compound; case; method; remark; Zn 2p chemical shift in binding energy, referenced to the average of all Zn sites in the defect-free film [eV]
InGaZnO4 quenched into the amorphous state at 270 K ps⁻¹; "Zn atom (with a share of the trapped electrons; neighbours O at 2.00, 2.01, 2.14 and 2.15 Å; nearest metal In at 2.72 Å; 5.16 Å from the defect) at an O vacancy holding one H (charge -1; as H on metal; the missing O was bonded to 2 In and 2 Ga; nearest metals Ga at 2.1 Å, In at 2.4 Å, Ga at 2.4 Å, In at 2.8 Å and In at 3.2 Å)"; LAK ΔSCF on r2SCAN geometries; "not checked against measurements; a learned potential made the glass; it may ionize in a larger cell; metals trap two of the electrons, and in HSE06 such forms are almost never as stable as charge +1; includes a lasting rearrangement of the glass; without the cell's charged background, about 0.2 eV higher per unit of positive charge"; -0.38